First-principles data

Within MACE-MPA-0 (machine-learned potential), a neutral indium vacancy (next to 2 As and 2 P) in As2Ga3In3P4 in Pmm2 (24-atom simulation cell, with respect to the elemental phases) is found to have a formation energy of 2.13 eV.

Within GAM, a neutral carbon vacancy (next to 6 Nb) in CNbSnTi in P-3m1 (32-atom simulation cell, with respect to the elemental phases) (remark: doubtful: it includes the strain energy of another functional's geometry) is found to have a formation energy of 0.74 eV.

Neutral boron at an interstitial site in TeTi3 in Pm-3n (Ti-rich case, periodic cell with 32 atoms) was studied in LDA (remark: doubtful: it includes the strain energy of another functional's geometry), where its formation energy equals 1.37 eV.

Neutral boron at an interstitial site in AuInMg2 in P4/mmm (32-atom simulation cell, with respect to the elemental phases) was studied in SOGGA (remark: doubtful: it includes the strain energy of another functional's geometry), where its formation energy equals 2.15 eV.

A neutral tin vacancy in AgSn2 in I4/mmm (Ag-rich case, periodic cell with 27 atoms) was studied in r2SCAN+SOC, where its formation energy equals 0.38 eV.

A neutral aluminum-on-ruthenium antisite defect in Al3Ni2Ru in P-3m1 (36-atom simulation cell, with respect to the elemental phases) was studied in optB88-vdW (remark: doubtful: it includes the strain energy of another functional's geometry), where its formation energy equals 1.44 eV.

A neutral oxygen vacancy in GeHfO4 in C2/c (24-atom simulation cell, with respect to the elemental phases) was studied in MS2 (remark: doubtful: it includes the strain energy of another functional's geometry), where its formation energy equals 4.46 eV.

A neutral gallium vacancy (site 3 of 3) in Al2As3Ga3N2 in Cm (40-atom simulation cell, with respect to the elemental phases) was studied in PBEsol, where its formation energy equals 1.95 eV.